DFT results

r2SCAN+rVV10 predicts that a loss peak (mostly the bend of OH bonded to Si) in the infrared difference spectrum (after less before, reacting groups only, field normal to the surface, 20 cm-1 line width) of the step O-H* + O-Ru(EtCp)* → (O)2Ru* + EtCpH (earlier: Ru(EtCp)(dmpd) binds at O-H and loses dmpd as Hdmpd; dmpd = 2,4-dimethylpentadienyl) on OH-terminated amorphous SiO₂ (4.1 OH nm⁻²) (cell area 1.5 nm²) (remark: not checked against measurements; one small patch, and a learned potential made the glass; the product may have lower forms) has a magnitude of the negative IR difference peak per cell, as the intensity of one line of equal height of 9.7 km/mol.